Computed values

Al2GeSb2 [No. 31] / r2SCAN+rVV10 / net magnetic moment μ 0.00 μ_B/atom
SrSc2SiO6 [No. 19] / DFT-r2SCAN / net magnetic moment μ 0.00 μ_B/atom
Ti3CrC4 [No. 139] / DFT-r2SCAN / net magnetic moment μ 0.00 μ_B/atom
Cs3Tl2Sn4 [Immm] / DFT-r2SCAN / net magnetic moment μ 0.00 μ_B/atom
Zn4HfN4 [No. 62] / DFT-r2SCAN / net magnetic moment μ 0.00 μ_B/atom
Mo5S16 [P1] / r2SCAN+rVV10 / net magnetic moment μ 0.00 μ_B/atom
Ga [Fm-3m] / DFT-r2SCAN / net magnetic moment μ 0.00 μ_B/atom
Zn3CoTaN4 [No. 111] / DFT-r2SCAN / net magnetic moment μ 0.00 μ_B/atom
La2HfO4 [No. 55] / DFT-r2SCAN / net magnetic moment μ 0.00 μ_B/atom
rock-salt YSb [Fm-3m] / r2SCAN+rVV10 / net magnetic moment μ 0.00 μ_B/atom
K2LiMnH6 [Fm-3m] / DFT-r2SCAN / net magnetic moment μ 0.40 μ_B/atom
BaLaFe3O7 [No. 4] / r2SCAN+U / net magnetic moment μ 0.00 μ_B/atom